Simulation summary

When a defect pair of carbon incorporated on the silicon sublattice and phosphorus incorporated on the silicon sublattice in β-Si3N4 (charge -3, atom: C with 2 N at 1.50 to 1.53 Å, 1 P at 1.79 Å and 1 Si at 1.90 Å, part of the defect) is calculated with r2SCAN, the Bader charge of C (ground state) is -0.55 e.
When Li/Hf co-substituted wurtzite GaN with cation-site fractions of 8.33% Li and 16.7% Hf (stress-free, one quasi-random Ga36Hf8Li4N48 cell) is calculated with HSE06 (remark: not checked against measurements), the lattice constant a is 3.267 Å and the lattice constant c is 5.188 Å.